Computed values

We ran SevenNet-0 (machine-learned potential) on Pd substituting for Cu in Al3 Cu2 La1 (space group P6/mmm) (1 out of 18) and found that its substitutional energy is -1.15 eV.
When La substituting for Sr (16-fold site) in Sr2Pd5P2 (space group P4/mmm) (1 in 8) is calculated with r2SCAN+SOC (remark: doubtful: it includes the strain energy of another functional's geometry), the substitutional energy is -0.95 eV.
We ran PET-OMat-S (machine-learned potential) on Ta substituting for W (next to 4 Mo and 4 W) in Mo1 Nb1 W2 (space group F-43m) (1 out of 16) and found that its substitutional energy is -0.15 eV.
When Sc substituting for Ca in Ca1 P2 Pd4 (space group P4$_2$/mnm) (1 out of 4) is calculated with PBEsol, the substitutional energy is 0.06 eV.